vdW-DF2 gives Sc<sub>5</sub>SiSe<sub>4</sub>S (C2/m) (remark: doubtful: it includes the strain energy of another functional's geometry) an energy of mixing from Sc5SiSe5 and Sc5SiS5 in the C2/m structure of 5.347 meV/atom.